Simulation summary

RPBE on rescaled r2SCAN geometries run on orthorhombic Ni2Si (dinickel silicide) (Pnma, no. 62), freestanding 0.35 nm (001) film, [100] transport at 300 K, 6 atomic layers, two Ni-terminated surfaces with an as-cut outer Ni–Si interlayer distance of 0.64 Å (remark: not checked against measurements) finished: ballistic conductance divided by width (Gb/W) = 3.07 G₀/nm, area-normalized ballistic conductance = 0.665 ×10¹⁵ S/m², specific ballistic conductance (G/A) divided by its bulk value = 1.01, fraction of bulk conductivity at the same constant scattering time = 0.788
rev-vdW-DF2 run on NO(ads) layer on C49-TiSi2(021) (Si-term., a < c < b), periodic surface cell of 1.36 square nanometres (remark: the surface itself rearranges; at best metastable in rev-vdW-DF2) finished: work function at a coverage of 0.7 per nm² = 4.86 eV, mean atoms-in-molecules (Bader) net charge per adsorbate at 0.7 per square nanometre = -2.10 e, work function at a coverage of 7.4 per nm² = 5.84 eV, mean atoms-in-molecules (Bader) net charge per adsorbate at 7.4 per square nanometre = -1.68 e, work function at a coverage of 8.8 per nm² = 6.07 eV, mean atoms-in-molecules (Bader) net charge per adsorbate at 8.8 per square nanometre = -1.73 e
PBEsol + harmonic transition-state theory on rescaled r2SCAN geometries and vibrations run on hexagonal Ru (ruthenium) (P63/mmc, no. 194), Cl hopping between interstitial positions, slowest diffusion direction, almost isotropic (remark: not checked against measurements; the small cell strains the interstitial, raising its energy; the small cell strains the saddle, raising its energy; most of the impurity would be trapped at vacancies, so a measured diffusivity would be lower) finished: log₁₀ D (D in m²/s) at 100 °C = -18.9, log₁₀ D (D in m²/s) at 400 °C = -13.3, log₁₀ D (D in m²/s) at 800 °C = -10.7, apparent activation energy of the diffusion coefficient at 400 °C = 0.93 eV, common logarithm of the diffusion frequency factor D₀ in m²/s at 400 °C = -6.4
RPBE//r2SCAN+rVV10 run on hydroxylated (0001) surface of wurtzite-type ZnO, bearing 5.6 bridging OH groups per square nanometre, reaction O-ZnEt* + O3 → O-Zn(OOOEt)* (oxidant's insertion; following O-H* + ZnEt2 → O-ZnEt* + C2H6; the grafted Zn is bonded to one O and one OH of the surface), 1.08 nm² simulation cell (remark: not checked against measurements; an electron probably moves on adsorption; its electronic state is in doubt; one determinant describes ozone poorly; the polar slab has an unscreened field; the surface has already gained unpaired spins) finished: energy barrier measured from the adsorbed state = 0.21 eV
PBEsol ΔSCF on r2SCAN+rVV10 geometries run on α-cristobalite SiO2(101) with 4.9 single silanols per nm², C atom (in a molecule with no bond to the surface; bonded to 3 F and C; one of 2 alike) of intact adsorbed hexafluoroacetylacetone (enol), coverage 0.61 per nm² (remark: not checked against measurements) finished: shift in C 1s binding energy from that of C bonded to 3 F and C in hexafluoroacetylacetone vapor (1.32, 1.34, 1.35 and 1.54 Å from its non-hydrogen neighbors) = -0.01 eV
HSE06 on r2SCAN geometries run on amorphous In-Ga-Zn oxide (In:Ga:Zn = 2:1:2), In atom (bonded to 5 O; 2.50 Å from the defect) at an O vacancy holding one H (charge +1; as H on metal; the missing O was bonded to 3 In and 1 Ga; nearest metals Ga at 1.8 Å, In at 2.4 Å, In at 2.5 Å, In at 2.5 Å and Ga at 3.6 Å) (remark: such values missed their lab check, which had only other elements; a learned potential made the glass) finished: indium-115 quadrupolar coupling C_Q = -275 MHz
a collision-limit estimate on ωB97M-V//PBE0-D3(BJ) run on gas-phase reaction WBr4 → WBr3 + Br (remark: not checked against measurements) finished: upper-bound log10 k(p→∞) at 200 °C, with k in s⁻¹ = -15.5, upper-bound log10 k(p→∞) at 300 °C, with k in s⁻¹ = -9.7, upper-bound log10 k(p→∞) at 400 °C, with k in s⁻¹ = -5.7
optB88-vdW//rev-vdW-DF2 run on AlH(N(CH3)2)2 on the Al/Co-terminated CoAl(110) surface (remark: the same calculation in rev-vdW-DF2 missed its lab check; some starts fell apart, so it may be short-lived) finished: adsorption energy ΔE_ads (exothermic negative) = -3.28 eV, formation energy taking Al(s), CH4(g), NH3(g) and H2(g) as the reference states = 0.10 eV
r2SCAN meta-GGA run on amorphous mixed oxide of indium, gallium and zinc in the atomic proportions 1:4:1, Ga atom (bonded to 4 O; 2.60 Å from the defect) at interstitial H (charge +1; as a hydroxyl; nearest metals Ga at 2.4 Å, Ga at 2.5 Å, Ga at 2.6 Å, Ga at 2.6 Å and In at 2.7 Å) (remark: not checked against measurements; a learned potential made the glass; without the cell's charged background, about 0.2 eV higher per unit of positive charge; with the core hole its sign may differ) finished: initial-state Ga 1s core-level shift (CLS) from the mean Ga binding energy in the defect-free film = 0.34 eV, initial-state chemical shift of the Ga 1s XPS binding energy from the same atom's defect-free value = 0.18 eV
B3LYP-D4/C-PCM run on the second transition state in the aqueous oxidation of the Si-H bond of Si(SiH3)(NH2)(OH)-H (a cluster model of silicon with nitrogen) by peracetic acid, 3 further explicit waters, etchant at 1 mol/L, multistep oxidation; at this point: H-O forms, Si-H breaks and O-O breaks finished: Si–H_LG distance (LG: leaving group) = 1.582 angstrom, modulus of the imaginary frequency ωi = 592 1/cm
r2SCAN ΔSCF run on InGaZnO4 in a low-density amorphous state at 5.24 g/cm³, In atom (neighbours O at 2.16, 2.18, 2.19 and 2.33 Å; H at 1.73 Å; nearest metal In at 3.16 Å; 1.73 Å from the defect) at interstitial H (charge -1; as H on metal; nearest metals In at 1.7 Å, Ga at 3.1 Å, Ga at 3.5 Å, Zn at 3.7 Å and Ga at 3.7 Å) (remark: not checked against measurements; a learned potential made the glass; usually not the lowest form at this charge; without the cell's charged background, about 0.2 eV higher per unit of positive charge) finished: ΔBE(In 3d) relative to the In mean in the defect-free film = 0.42 eV
r2SCAN+rVV10 run on otherwise clean GaN(10-10) surface, reaction In(CH3)2* → InCH3* + CH3* (decomposition of an adsorbed fragment; the group's CH3 moves to a surface Ga atom that is three or more bonds from its site, and its In atom bonds to a surface N atom that is two bonds from its site) at two bonded surface atoms (Ga-H and N-In(CH3)2), 1.32 nm² simulation cell (remark: this method missed its lab check on barriers; the surface rearranged as it relaxed) finished: forward reaction barrier, Ea,fwd = 0.14 eV, Ea,rev = 0.42 eV
LAK on r2SCAN geometries run on amorphous In-Ga-Zn oxide (In:Ga:Zn = 5:1:6), Zn atom (with a share of the trapped electrons; neighbours O at 1.91, 2.00 and 2.04 Å; nearest metal In at 2.65 Å; 2.9 Å from the defect) at interstitial H (charge -1; as a hydroxyl; nearest metals Zn at 2.5 Å, In at 2.6 Å, In at 2.6 Å, Ga at 2.7 Å and Zn at 2.9 Å) (remark: such values missed their lab check; a learned potential made the glass; it may ionize in a larger cell; metals trap two of the electrons, and in HSE06 such forms are almost never as stable as charge +1) finished: QCC C_Q for Zn-67 = -17.0 MHz, EFG tensor asymmetry = 0.32
r2SCAN+rVV10 run on mono-H-terminated Si(100)-(2×1) (one H bonded to each dimer atom) following adsorption of 2.5 HF per nm², in-plane supercell area: 1.18 nm2 (remark: a rebuilt layer, which a real surface needn't reach; from a provisional projection) finished: mean ICOHP of the intact Si–Si back bonds before modification, for surface Si bonded to 1 H of the added atoms = -5.49 eV, bond-averaged ICOHP for intact back bonds from surface Si with 1 added H to neighboring Si, after modification = -5.56 eV
transition-state theory on r2SCAN+rVV10 run on bare Cu(111), reaction [C6H13S]* + HfCp(NMe2)3 → NMe2* + [C6H13S]Hf(C5H5)(NMe2)2 (HfCp(NMe2)3 = (cyclopentadienyl)tris(dimethylamido)hafnium) at a full inhibitor layer of hexanethiol (bound by HexSH → C6H13S* + ½ H2; 6.1 per nm²), less one molecule per cell,, 1.48 nm² cell, gas at 10 Pa (remark: not checked against measurements; a lower path may exist; a surface atom is drawn up, over an unknown barrier; an inhibitor lifts off the surface, over an unknown barrier; from a constrained structure, not a true saddle; the final products' energy is unknown; with estimated vibrations) finished: base-10 logarithm of the per-site net rate in s⁻¹ at 150 °C, assuming no competing reactions = -64.2, base-10 logarithm of the per-site net rate in s⁻¹ at 250 °C, assuming no competing reactions = -52.4, base-10 logarithm of the per-site net rate in s⁻¹ at 350 °C, assuming no competing reactions = -44.4
r2SCAN+rVV10 run on clean tungsten (110) surface, full inhibitor layer of (dimethylamino)trimethylsilane (bound by SiMe3(NMe2) → SiC5H14N* + ½ H2), 1.48 nm² supercell, coverage of 2.0 molecules/nm² (remark: this method missed its lab check on layers' densities and losses) finished: mean ΔEr per molecule = -1.43 eV, reaction energy for reinstating the most weakly bound molecule in the layer = -1.31 eV
PBEsol + Boltzmann transport run on orthorhombic MoPt (Pmma, no. 51) (remark: the same calculation in r2SCAN missed its lab check) finished: electrical resistivity due to phonon scattering at 673 K, current along a = 39.1 μΩ·cm, phonon-limited electrical resistivity along b at 673 K = 34.6 μΩ·cm, c-axis phonon-limited resistivity at 673 K = 72.0 μΩ·cm, direction-averaged phonon-limited resistivity at 673 K = 43.9 μΩ·cm
r2SCAN+rVV10 with PBEsol's Born charges and ε∞ run on (Sc, Ta) co-doped SrTiO3 perovskite (1 Sc and 1 Ta on Ti sites per 8 f.u.), lowest-energy configuration found, zero stress, space group P1, pseudocubic axes a ≤ b ≤ c, single-domain response at 0 K and constant strain (remark: this method missed its lab check; functionals give different space groups; seems to include a switch that may be irreversible; the cell is polar, so this may be a frozen ferroelectric's response; omits the quantum motion that keeps real SrTiO3 non-polar) finished: b-axis relative permittivity between −1 and +1 MV/cm = 161, P_ind along b (E = 1 MV/cm, stiffer sense) = 9.79 μC/cm2, stored energy density U under an electric field of 1 MV/cm in the less polarizable sense along b = 4.02 J/cm³, electric-field-induced polarisation under 1 MV/cm in the more polarisable sense of the b axis = 18.51 μC/cm2, energy stored per unit volume in a 1 MV/cm field along the softer of the ±b directions = 3.93 J/cm³
detailed balance with unit sticking on RPBE//rev-vdW-DF2 run on Al/Ir-terminated IrAl(110) with adsorbed AlI (remark: the same calculation in rev-vdW-DF2 missed its lab check on binding energies) finished: lg(k_des/s⁻¹) at T = 200 °C = -14.8, lg(k_des/s⁻¹) at T = 300 °C = -9.4, lg(k_des/s⁻¹) at T = 400 °C = -5.6
PBEsol on rescaled r2SCAN geometries run on Ta (Im-3m), free-standing 1.33 nm diameter [110] nanowire, 36 atoms per repeat (remark: functionals differ widely on its moments) finished: density of states at the Fermi level = 1.43 states/(eV atom)
scalar-relativistic Hartree-Fock run on free pair of neutral iron and palladium atoms, spin-polarized (unrestricted), lowest state found (remark: unlike r2SCAN's) finished: N↑ − N↓ at 1.3 Å separation = 4
ωB97M-V//ωB97X-D3(BJ) run on gaseous AlCpCl, name: chloro(cyclopentadienyl)aluminium (remark: not checked against measurements) finished: vertical IE = 7.02 eV, adiabatic ionization energy = 5.78 eV, VEA = 0.94 eV, adiabatic electron affinity EA_ad (anion undergoes rearrangement) = 1.93 eV, vertical detachment energy of the isomerized anion = 3.12 eV
harmonic transition-state theory on rev-vdW-DF2 run on CHCC* → CH* + C2* on Si-terminated NbSi2(10-12) (remark: this method missed its lab check on barriers; the surface itself rearranges) finished: log10 of the forward rate coefficient in s⁻¹ at 200 °C = -1.5, log10 of the forward rate coefficient in s⁻¹ at 300 °C = 1.0, log10 of the forward rate coefficient in s⁻¹ at 400 °C = 2.7
LAK run on interstitial O in a stack of orthorhombic Hf0.5Zr0.5O2 between TiN(111) electrodes, distance to the outermost electrode plane 1.2 Å, interface 2, sheet density 6.3×10¹³ cm⁻² (remark: one site in one model) finished: ΔN_Bader of the electrode due to the defect (positive for electrons gained) = -0.82, Q_Bader(O) = -1.42 e
r2SCAN with HSE06 band edges run on cubic strontium titanate (Pm-3m, no. 221), Ta in an interstitial position, at the chemical-potential limit giving the lowest formation energy, Δμ(Ta) = 0 eV (elemental reference) (remark: a lower state may be missing; an unsure finite-size correction; not checked against measurements) finished: defect formation energy at the valence band maximum (q = +5) = -9.84 eV, defect formation energy E^f for a mid-gap Fermi level = -1.52 eV
binary-encounter-Bethe (BEB) theory on Hartree-Fock orbitals with an ωB97M-V threshold run on gaseous GaF3(py), name: trifluoro(pyridine)gallium (remark: not checked against measurements) finished: electron-impact ionisation rate coefficient for Maxwellian electrons at kT = 2 eV = 1.1e-16 m³/s, electron-impact ionisation rate coefficient for Maxwellian electrons at kT = 3 eV = 1.3e-15 m³/s, electron-impact ionisation rate coefficient for Maxwellian electrons at kT = 5 eV = 1.1e-14 m³/s, electron-impact ionisation rate coefficient for Maxwellian electrons at kT = 10 eV = 7.5e-14 m³/s
DD-PBE0 on HSE06 geometries run on monoclinic gallium oxide, F replacing O neighboring a Ga vacancy, charge +1, spin 3/2, on the Ga site with 4 O at a mean 1.84 Å and the O site with 3 Ga at a mean 1.91 Å, about Cs symmetry, nucleus: Ga with 6 O at 1.91 to 2.12 Å, 4.51 Å from the atom with the most spin (remark: the ground state is unsure) finished: ⁶⁹Ga quadrupole coupling constant = 12.5 MHz, site spin magnetisation (Voronoi-cell integration) = -0.006 electrons
DD-r2SCAN run on monoclinic zirconia, Ru replacing Zr, spin-polarized, total moment 3 μB at charge state +1 and 2 μB at charge state 0 (remark: the host also self-traps holes; such barriers missed their lab check, and real ones can be far lower) finished: classical thermal barrier for hole capture from the 1D configuration-coordinate model, starting charge state 0 = 0.76 eV, nonradiative hole capture barrier in the Marcus approximation, charge state 0 before capture = 0.60 eV
r2SCAN meta-GGA run on Ag at the Σ11 (113)[1-10] symmetric tilt grain boundary in fcc Ir, substituting for Ir 2.3 Å from the boundary plane, one solute atom per 0.86 nm² (remark: this method missed its lab check) finished: solute binding energy relative to a substitutional site in bulk Ir, negative if bound = -0.02 eV
r2SCAN+rVV10//rev-vdW-DF2 run on reaction of adsorbed Si2H6 with adsorbed Cl to give adsorbed SiH3SiH2 and adsorbed HCl on Rh(111) pre-covered with 4.0 Cl atoms per nm², periodic surface cell of 1.01 square nanometres (remark: the same calculation in rev-vdW-DF2 missed its lab check on clean surfaces' barriers; it may split as it lands; the path may rise further; only an estimate, as no saddle converged; the slab's lower magnetic state isn't used; further bonds break past the saddle; the top lies below the separated reactants or products) finished: activation energy relative to the separately adsorbed reactants = -0.02 eV
r2SCAN meta-GGA run on B2 ruthenium aluminide, vanadium replacing Ru (remark: not checked against measurements) finished: relaxation volume = 2.3 Å3, slope of the defect formation energy versus biaxial strain in the (001) plane (tensile positive) = -34 meV/%, strain derivative of the defect formation energy under uniaxial tension along [100] = -12 meV/%
RPBE on r2SCAN geometries run on cubic Cu3Pd (Pm-3m, no. 221), 1/2[110](001) slip, glide plane in the 1.84 Å interlayer gap (remark: not checked against measurements) finished: unstable stacking energy, atoms relaxed only perpendicular to the fault plane = 698 mJ/m², generalized stacking fault energy (GSFE) at the end of the slip path, relaxed only normal to the fault plane = -34.4 mJ/m²